KMoReO6 [P4/nmm], no spin by r²SCAN -> formation energy -2.02 eV atom⁻¹
RuP3 [P-1] by r²SCAN -> formation energy -0.44 eV atom⁻¹
BaSrAu4O4 [I-4m2] by r²SCAN+rVV10 -> formation energy -1.26 eV atom⁻¹
YbNi4P2 [P4_2/mnm] by r²SCAN -> formation energy -0.82 eV atom⁻¹
KScTi2O6 [Amm2] by r²SCAN -> formation energy -3.25 eV atom⁻¹
Sc2Ni2GeTe [P-4m2] by GGA-PBE -> formation energy -0.81 eV atom⁻¹
MnCrSeS [Cm] by r²SCAN+rVV10 -> formation energy -0.87 eV atom⁻¹
MnWI5 [C2221] by r²SCAN+U+rVV10 -> formation energy -0.40 eV atom⁻¹
NaGeB3 [Cm] by r²SCAN -> formation energy -0.11 eV atom⁻¹
U2BN [P21/m] by r²SCAN -> formation energy -0.77 eV atom⁻¹
BaSi2 [P4332] by GGA-PBE -> formation energy -0.37 eV atom⁻¹; vs experiment: BaSi2 (Pnma): formation enthalpy = -36.6 kcal/mol, or -0.529 eV/atom (298 K)
K3VO4 [Cmc2_1] by r²SCAN -> formation energy -2.34 eV atom⁻¹
CsAgTe2 [I4/mmm] by r²SCAN -> formation energy -0.60 eV atom⁻¹
CsLi2TaS4 [I-42m] by r²SCAN -> formation energy -1.38 eV atom⁻¹
FrAuO2 [Cmcm] by r²SCAN -> formation energy -0.85 eV atom⁻¹
Cs2CuGaCl6 [R3m] by r²SCAN+rVV10 -> formation energy -1.67 eV atom⁻¹